First-principles data

- Y3PdAl3Ge2 (space group P-62m): r2SCAN meta-GGA real dielectric function ε1(633 nm) 6.2, optical dielectric constant (imaginary part, 633 nm) 21
- ZrRhGa (space group P-62m): r2SCAN meta-GGA real dielectric function ε1(633 nm) 16, optical dielectric constant (imaginary part, 633 nm) 21